DFT results

formula; symmetry; case; theory; remark; log10 of the vacancy concentration per host atom required to trap 50% of the He at 100 °C; log10 of the vacancy concentration per host atom required to trap 50% of the He at 400 °C; log10 of the vacancy concentration per host atom required to trap 50% of the He at 800 °C
Al3 Nb1; No. 139; bound He–vacancy pair, with the vacancy on the Al site,, energetically most favorable Al site; r²SCAN+rVV10 on rescaled r²SCAN geometries; not checked against measurements; -33.8; -19.2; -12.4
O2 Ru1; No. 136; bound He–vacancy pair, with the vacancy on the O site,; r2SCAN; "not checked against measurements; run without spin, though r2SCAN would give the crystal moments; it has a very soft mode at the vacancy, so its vibrations are rough"; -21.2; -12.1; -8.0
N1 Zr1; No. 225; bound He–vacancy pair, with the vacancy on the Zr site,; r2SCAN; not checked against measurements; -45.9; -25.7; -16.3